Cl6CsK2Y in Fm-3m
functional: r2SCAN+rVV10
density: 2.18 g/cm³
energy above competing phases: 203 meV/atom
cohesive energy: 3.82 eV/atom

Pt2Si in Fm-3m
functional: DFT-PBE
density: 14.69 g/cm³
energy above competing phases: 14 meV/atom
cohesive energy: 5.91 eV/atom
states at Fermi level: 0.71 per eV per atom
experiment: Pt2Si (α, ZrH2 type, I4/mmm): density 15.196 g/cm³ (at 34 at.% Si, X-ray density)

Ag3Pd5Sn2 in I4/m
functional: DFT-r2SCAN
density: 10.93 g/cm³
energy above competing phases: 20 meV/atom
cohesive energy: 3.90 eV/atom
states at Fermi level: 0.39 per eV per atom

Co3FeMn6 in P4/nmm
functional: DFT-r2SCAN
density: 7.37 g/cm³
cohesive energy: 3.98 eV/atom
states at Fermi level: 0.20 per eV per atom

HgIr in P4/mmm
functional: DFT-r2SCAN
density: 19.22 g/cm³
energy above competing phases: 638 meV/atom
cohesive energy: 3.15 eV/atom
states at Fermi level: 1.15 per eV per atom

Cr3Cs2SbTe2 in Amm2
functional: DFT-r2SCAN
density: 4.99 g/cm³
energy above competing phases: 89 meV/atom
cohesive energy: 2.89 eV/atom

ScRu2B2 in I4/mmm
functional: DFT-r2SCAN
density: 6.64 g/cm³
energy above competing phases: 233 meV/atom
cohesive energy: 6.28 eV/atom
states at Fermi level: 0.35 per eV per atom

Ba2MoO6Ta in Fm-3m
functional: r2SCAN+U
density: 7.71 g/cm³
energy above competing phases: -72 meV/atom

Cs2CoCl4 in Pnma
functional: r2SCAN+U+rVV10
density: 3.44 g/cm³
energy above competing phases: -5 meV/atom
experiment: density 3.34 g/cm³ (K2SO4 type, electron diffraction)

GaNa2S4Tl in I-4
functional: DFT-r2SCAN
density: 3.68 g/cm³
energy above competing phases: 2 meV/atom
cohesive energy: 3.27 eV/atom

LuN2OTa in Pnma
functional: DFT-r2SCAN
density: 11.18 g/cm³
energy above competing phases: 73 meV/atom
cohesive energy: 7.11 eV/atom

NbO3Rb in I4/mmm, spin-restricted
functional: DFT-r2SCAN
density: 2.20 g/cm³
cohesive energy: 5.76 eV/atom

Mn3O4Rb2 in C2/c
functional: DFT-r2SCAN
density: 4.67 g/cm³
energy above competing phases: 5 meV/atom
cohesive energy: 4.25 eV/atom

FeO6Sb2 in P42/mnm
functional: DFT-PBE
density: 6.08 g/cm³
energy above competing phases: 4 meV/atom
cohesive energy: 4.51 eV/atom
states at Fermi level: 0.21 per eV per atom

Gd2NiZn3 in Pmc21
functional: DFT-PBE
density: 8.13 g/cm³
energy above competing phases: 22 meV/atom
cohesive energy: 2.97 eV/atom
states at Fermi level: 0.68 per eV per atom

Fe3V in Immm
functional: DFT-r2SCAN
density: 7.54 g/cm³
energy above competing phases: -9 meV/atom
cohesive energy: 4.78 eV/atom
states at Fermi level: 0.39 per eV per atom